Simulation summary

Within GGA-PBEsol, TaNbC2 [Ama2] is found to have a mass density of 10.92 g/cm³, an average nearest-neighbor distance ⟨d_NN⟩ of 2.252 angstrom, a unit cell dimension a of 5.714 angstrom, a b-axis length of 6.051 angstrom and a lattice parameter c of 10.48 angstrom.